[HSE06 ΔSCF on r2SCAN+rVV10 geometries] pristine MgO (100) facet, surface Mg atom (bonded to 5 O, and to N of the adsorbate; level with the adsorbate-free surface's top heavy atom) beside reacted trisilylamine (rearranged), coverage 0.71 × 10¹⁴ cm⁻² (remark: its lab check passed, but had no case like this; other products may be lower): Mg 2p3/2 binding energy shift relative to the substrate peak = 0.34 eV
[PBEsol ΔSCF on r2SCAN+rVV10 geometries] α-cristobalite SiO2(101) surface with 4.9 single silanol groups per nm², Mg atom (bonded to 7 C, and to O of the surface) of intact adsorbed MgCp2, coverage 0.61 × 10¹⁴ cm⁻² (remark: not checked against measurements; partly dissociated, with a bond stretched by over 18%): core-level Mg 2p3/2 binding-energy shift (relative to Mg bonded to 10 C in gaseous MgCp2) = -0.29 eV